Simulation summary

According to DFT-r2SCAN, neodymium metaborate (NdB3O6) (space group Pbcn, no. 60) has a theoretical density of 3.72 g/cm3 and a formation energy ΔEcp relative to the most competing phases of 61 meV per atom. At the DFT-r2SCAN level, the tantalum hydride Ta2H3 (space group R-3c, no. 167) shows a theoretical density of 14.09 g/cm3, a formation energy ΔEcp relative to the most competing phases of 99 meV per atom, an atomisation energy per atom of 4.66 eV per atom and a DOS at EF of 0.21 per eV per atom. According to r²SCAN+rVV10, the indium telluride In3Te (space group Im-3m, no. 229) has a theoretical density of 6.75 g/cm3, an atomisation energy per atom of 2.70 eV per atom and a DOS at EF of 0.621 per eV per atom. According to r²SCAN+D4, Li4Au2Te3 (space group P-3m1) has a theoretical density of 6.55 g/cm3 and a formation energy ΔEcp relative to the most competing phases of 91 meV per atom. According to DFT-r2SCAN, the calcium lanthanum cobalt nitride CaLaCoN2 (space group Pnma, no. 62) has a theoretical density of 5.34 g/cm3, a formation energy ΔEcp relative to the most competing phases of -2 meV per atom and an atomisation energy per atom of 5.10 eV per atom. At the DFT-r2SCAN level, the barium magnesium oxide BaMgO2 (space group P3_121, no. 152) shows a theoretical density of 4.74 g/cm3, a formation energy ΔEcp relative to the most competing phases of 55 meV per atom and an atomisation energy per atom of 5.17 eV per atom. At the DFT-r2SCAN level, the magnesium copper germanide Mg2Cu3Ge (space group R-3m, no. 166) shows a theoretical density of 5.94 g/cm3, a formation energy ΔEcp relative to the most competing phases of 33 meV per atom, an atomisation energy per atom of 3.34 eV per atom and a DOS at EF of 0.25 per eV per atom. According to r²SCAN+rVV10, tantalum carbide (TaC) (space group P6_3/mmc, no. 194) has a theoretical density of 14.52 g/cm3, a formation energy ΔEcp relative to the most competing phases of 10 meV per atom, an atomisation energy per atom of 8.73 eV per atom and a DOS at EF of 0.24 per eV per atom. Measurements on TaC (NaCl type, Fm-3m) find a cohesive energy of 8.49 eV per atom. Measurements on TaC (fcc, Fm-3m) find a density of 14.5 g/cm³. According to r²SCAN+rVV10, the calcium tin telluride CaSnTe2 (space group P4/nmm, no. 129) has a theoretical density of 5.36 g/cm3, a formation energy ΔEcp relative to the most competing phases of 19 meV per atom and an atomisation energy per atom of 3.76 eV per atom. At the DFT-r2SCAN level, the gold silicide AuSi (space group Pmma, no. 51) shows a theoretical density of 9.78 g/cm3, a formation energy ΔEcp relative to the most competing phases of 48 meV per atom, an atomisation energy per atom of 4.01 eV per atom and a DOS at EF of 0.17 per eV per atom. According to DFT-PBEsol, Pt2B (space group P63/mmc) has a theoretical density of 17.74 g/cm3, a formation energy ΔEcp relative to the most competing phases of 31 meV per atom and a DOS at EF of 0.64 per eV per atom. According to r²SCAN+U, the bismuth iron oxide Bi25FeO39 (space group P1, no. 1) has a theoretical density of 9.12 g/cm3 and a formation energy ΔEcp relative to the most competing phases of 5 meV per atom. According to DFT-r2SCAN, Zn4Be3Si3O13 (space group P-43n, no. 218) has a theoretical density of 3.87 g/cm3, a formation energy ΔEcp relative to the most competing phases of 20 meV per atom and an atomisation energy per atom of 5.47 eV per atom. According to r²SCAN+U, the copper tantalum oxide Cu2Ta4O11 (space group C222_1, no. 20) has a theoretical density of 8.15 g/cm3 and a formation energy ΔEcp relative to the most competing phases of 25 meV per atom. At the DFT-r2SCAN level, CsCl-type MgRh shows a theoretical density of 7.16 g/cm3, a formation energy ΔEcp relative to the most competing phases of -59 meV per atom, an atomisation energy per atom of 4.04 eV per atom and a DOS at EF of 0.45 per eV per atom. According to DFT-r2SCAN, PbGa2Al2O7 (space group C2/c) has a theoretical density of 5.13 g/cm3 and an atomisation energy per atom of 5.39 eV per atom. According to DFT-r2SCAN, Cs2Se2S (space group Pmn2_1, no. 31) has a theoretical density of 4.05 g/cm3, a formation energy ΔEcp relative to the most competing phases of 0 meV per atom and an atomisation energy per atom of 2.87 eV per atom. At the DFT-PBEsol level, Os4AlSi3 (space group P4/mmm) shows a theoretical density of 14.15 g/cm3, a formation energy ΔEcp relative to the most competing phases of -2 meV per atom and a DOS at EF of 0.34 per eV per atom. According to DFT-r2SCAN, the zirconium niobium carbide ZrNb5C5 (space group C2/m, no. 12) has a theoretical density of 7.47 g/cm3, a formation energy ΔEcp relative to the most competing phases of 48 meV per atom, an atomisation energy per atom of 7.61 eV per atom and a DOS at EF of 0.33 per eV per atom. According to DFT-r2SCAN, Ca2SnGeO6 (space group R3, no. 146) has a theoretical density of 4.90 g/cm3, a formation energy ΔEcp relative to the most competing phases of 67 meV per atom and an atomisation energy per atom of 5.29 eV per atom. At the r²SCAN+rVV10 level, the bismuth indium sulfide Bi2In4S9 (space group P2_1/m, no. 11) shows a theoretical density of 5.50 g/cm3, a formation energy ΔEcp relative to the most competing phases of 4 meV per atom and an atomisation energy per atom of 3.56 eV per atom. At the DFT-r2SCAN level, ZnAlSbTe (space group Pmn2_1, no. 31) shows a theoretical density of 4.89 g/cm3, a formation energy ΔEcp relative to the most competing phases of 9 meV per atom and an atomisation energy per atom of 2.88 eV per atom. According to DFT-r2SCAN, MoCrP4 (space group Cm) has a theoretical density of 5.52 g/cm3, a formation energy ΔEcp relative to the most competing phases of 75 meV per atom, an atomisation energy per atom of 4.20 eV per atom and a DOS at EF of 0.21 per eV per atom. At the DFT-r2SCAN level, the vanadium osmium boride VOs3B8 (space group P6_3/mmc, no. 194) shows a theoretical density of 11.11 g/cm3, a formation energy ΔEcp relative to the most competing phases of -20 meV per atom, an atomisation energy per atom of 6.89 eV per atom and a DOS at EF of 0.17 per eV per atom. According to DFT-r2SCAN, HP-Bi2O3 (space group P31c) has a theoretical density of 9.64 g/cm3, a formation energy ΔEcp relative to the most competing phases of 35 meV per atom and an atomisation energy per atom of 3.87 eV per atom. As measured, Bi2O3 (P21/c) has a cohesive energy of 3.61 eV per atom (heats of formation). As measured, Bi2O3 (α (bismite), P21/c) has a density of 9.371 g/cm³ (X-ray). At the r²SCAN+rVV10 level, the magnesium aluminum germanide MgAl2Ge2 (space group P-3m1, no. 164) shows a theoretical density of 3.81 g/cm3, a formation energy ΔEcp relative to the most competing phases of -26 meV per atom, an atomisation energy per atom of 3.62 eV per atom and a DOS at EF of 0.10 per eV per atom. At the r²SCAN+rVV10 level, the silver tantalum iodide AgTaI6 (space group R-3, no. 148) shows a theoretical density of 6.20 g/cm3, a formation energy ΔEcp relative to the most competing phases of 26 meV per atom and an atomisation energy per atom of 2.97 eV per atom. At the DFT-r2SCAN level, AlGe2As (space group Pmm2, no. 25) shows a theoretical density of 4.47 g/cm3, a formation energy ΔEcp relative to the most competing phases of 32 meV per atom and an atomisation energy per atom of 3.84 eV per atom. According to r²SCAN+rVV10, Ca3MgTe2Br4 (space group R3m, no. 160) has a theoretical density of 3.86 g/cm3, a formation energy ΔEcp relative to the most competing phases of 19 meV per atom and an atomisation energy per atom of 3.89 eV per atom. According to DFT-PBEsol, the lithium copper manganese telluride LiCu2Mn6Te9 (space group Cm, no. 8) has a theoretical density of 5.42 g/cm3, a formation energy ΔEcp relative to the most competing phases of 224 meV per atom and a DOS at EF of 0.47 per eV per atom. According to DFT-r2SCAN, the hafnium niobium oxide HfNb3O6 (space group R-3, no. 148) has a theoretical density of 6.58 g/cm3, a formation energy ΔEcp relative to the most competing phases of -16 meV per atom and an atomisation energy per atom of 7.16 eV per atom. According to DFT-r2SCAN, the scandium technetium boride Sc5Tc3B4 (space group Pmmm, no. 47) has a theoretical density of 5.68 g/cm3, a formation energy ΔEcp relative to the most competing phases of 155 meV per atom, an atomisation energy per atom of 5.74 eV per atom and a DOS at EF of 0.72 per eV per atom.